{"compound": "α-quartz SiO2(0001) with 9.7 geminal silanols per nm²", "system": "band of the O-H stretch of hydrogen-bonded OH bonded to Si (the higher in wavenumber of 2 such; 7 modes per cell), 1.4 nm² cell", "method": "DFT-PBEsol", "remark": "not checked against measurements", "IR intensity per cell with the field normal to the surface [km/mol]": 0.1}
{"compound": "InGaZnO₄ quenched into the amorphous state at 270 K ps⁻¹", "system": "O atom (bonded to 2 Ga and 1 Zn; 2.79 Å from the defect) at an O vacancy holding two H (charge +2; as one H on metal and a hydroxyl; the missing O was bonded to 1 In, 1 Ga and 2 Zn; nearest metals Ga at 1.8 Å, In at 2.1 Å, Zn at 2.4 Å, Zn at 2.5 Å and In at 3.5 Å)", "method": "DFT-r2SCAN", "remark": "not checked against measurements; a learned potential made the glass; without the cell's charged background, about 0.2 eV higher per unit of positive charge; with the core hole its sign may differ", "initial-state contribution to the O 1s binding energy shift from the average over O atoms in the defect-free film [eV]": 0.72, "initial-state oxygen 1s core-electron binding energy minus that of the same atom without the defect [eV]": 0.25}
{"compound": "monoclinic HfO₂", "space_group": "P2₁/c", "system": "hydrogen interstitial defect, net magnetization 0 μB (q = +1), 1 μB (q = 0), metastable geometry for q = 0", "method": "DD-r2SCAN", "remark": "one charge is never the lowest (negative U); from an extrapolated curve; such barriers missed their lab check, and real ones can be far lower", "classical electron capture barrier at charge +1 from the configuration coordinate diagram [eV]": 0.03, "Marcus-theory energy barrier to electron capture, initial charge +1 [eV]": 0.04}
{"compound": "Ru(0001), with a quarter layer of O in hcp hollows (2×2)", "system": "surface Ru atom (bonded to H and 9 Ru; 1.2 Å below the adsorbate-free surface's top heavy atom) beside intact adsorbed GaMe3, coverage 0.99 per nm²", "method": "RPBE ΔSCF on r2SCAN+rVV10 geometries", "remark": "its lab check passed, but had no case like this; at best metastable, as a reacted form is lower", "Ru 3d5/2 XPS peak position on a Fermi-referenced binding-energy scale calibrated with one measured line [eV]": 279.61, "EB(Ru 3d5/2) − EB(substrate Ru 3d5/2) [eV]": -0.38}